Calculated properties

Sr₄Sc₂TaNbO₁₂ (No. 139) by PBE (remark: doubtful: it includes the strain energy of another functional's geometry) -> excess enthalpy over a mechanical mixture of P4/mmm Sr₂ScTaO₆ and P4/mmm Sr₂ScNbO₆ -0.006 meV per atom